formula; symmetry; case; functional; remark; result
Ca2Pt2Cd; Immm; -; LAK; not checked against measurements; "ρ₀λ product along a (constant mean free path approximation) 11.6 ×10⁻¹⁶ Ω m²; (ρ₀λ)_b, constant mean free path 13.9 ×10⁻¹⁶ Ω m²; product of bulk resistivity and electron mean free path for current along c, with constant mean free path 21.8 ×10⁻¹⁶ Ω m²; orientation-averaged ρ₀λ figure of merit in the constant-mean-free-path approximation 14.7 ×10⁻¹⁶ Ω m²"
α-WB; I41/amd; -; GGA-PBEsol; not checked against measurements; "ρ₀λ product along a (constant mean free path approximation) 9.21 ×10⁻¹⁶ Ω m²; product of bulk resistivity and electron mean free path for current along c, with constant mean free path 13.9 ×10⁻¹⁶ Ω m²; orientation-averaged ρ₀λ figure of merit in the constant-mean-free-path approximation 10.4 ×10⁻¹⁶ Ω m²"
TaS3; C2/m; r2SCAN-optimized geometry with lattice parameters b < c < a; GGA-PBEsol; without dispersion, so weakly bound layers or chains may lie too far apart; resistivity scaling figure of merit ρλ (constant-λ approximation, from orientation-averaged σ) 68.9 ×10⁻¹⁶ Ω m²